Simulation summary

SrBaRbO6Br (space group R3m), keeping the RbBaSrO6I lattice | DFT (r2SCAN) (remark: doubtful: two programs disagree under PBEsol) | mean distance from the Br site to its 6 nearest neighbours: 1.818 Å